Simulation summary

When an O atom (bonded to 1 In and 2 Ga; 3.63 Å from the defect) at interstitial H (charge -1; as H on metal; nearest metals Zn at 1.6 Å, Zn at 1.8 Å, Ga at 2.8 Å, Ga at 3.0 Å and In at 3.1 Å) in amorphous InGaZnO4 (cooled at 3 K/ps) is calculated with r2SCAN meta-GGA (remark: such values missed their lab check; a learned potential made the glass; usually not the lowest form at this charge), the ¹⁷O quadrupole coupling C_Q (eQV_zz/h) is 5.44 MHz and the EFG tensor asymmetry is 0.42.